According to BEEF-vdW, Pt incorporated on the Au sublattice (Pt_Au) (14-fold site) in Ca₄Au₃Sb (calcium gold antimonide) (I4/mmm, #139) (1 in 12) (remark: doubtful) has a density of states within about 0.4 eV of the Fermi energy of 0.460 states/eV per atom.
According to GGA-PBEsol, YB4 (P4/mbm) has a density of states within about 0.4 eV of the Fermi energy of 0.112 states/eV per atom.
According to AM05, Ni incorporated on the Pt sublattice (Ni_Pt) in RhPtAg intermetallic (P4/nmm, #129) (12.5% Ni) has a density of states within about 0.4 eV of the Fermi energy of 1.007 states/eV per atom.
At the BEEF-vdW level, Ag₇In intermetallic (Fm3̄m, #225) shows a density of states within about 0.4 eV of the Fermi energy of 0.244 states/eV per atom.
At the GGA-PBEsol level, a neutral vacant Ge site (Va_Ge) (site 1 of 2) in Ge₃Se₂TeY₆ (C2/m, #12) (36-atom cell) shows a density of states within about 0.4 eV of the Fermi energy of 0.264 states/eV per atom.
At the GGA-PBEsol level, Y₅Rh₂Ag intermetallic (Fmmm, #69) shows a density of states within about 0.4 eV of the Fermi energy of 0.911 states/eV per atom.
According to HSEsol, Au₆In₅Bi intermetallic (R32, #155) has a density of states within about 0.4 eV of the Fermi energy of 0.304 states/eV per atom.
According to GGA-PBEsol, RhIn₅ intermetallic (I4/mcm, #140) has a density of states within about 0.4 eV of the Fermi energy of 0.407 states/eV per atom.
According to GGA-PBEsol, a neutral vacant Ta site (Va_Ta) (site 2 of 2) in ordered Ta₀.₇₅Nb₀.₂₅Co₃ (Cmmm, #65) (32-atom cell) has a density of states within about 0.4 eV of the Fermi energy of 1.183 states/eV per atom, a near-EF spin polarization of -39.99 %, a net spin magnetic moment per cell of 17.04 Bohr magnetons and a maximum site-projected spin moment of 1.115 Bohr magnetons.
According to GGA-PBEsol, Se substituting for Te (6-fold site) in Nb3Te4 (P63/m) (1 in 16) has a density of states within about 0.4 eV of the Fermi energy of 0.416 states/eV per atom.
At the r2SCAN+SOC level, Ga incorporated on the Si sublattice (Ga_Si) (site 5 of 5) in C₈Si₅W₃ (Cm, #8) (1 in 10) shows a density of states within about 0.4 eV of the Fermi energy of 0.183 states/eV per atom.
At the GGA-PBEsol level, a neutral Hf-on-Mg antisite (Hf_Mg) (site 2 of 2) in Mg₃HfZr₁₂ intermetallic (P4/mmm, #123) (32-atom cell) shows a density of states within about 0.4 eV of the Fermi energy of 1.171 states/eV per atom.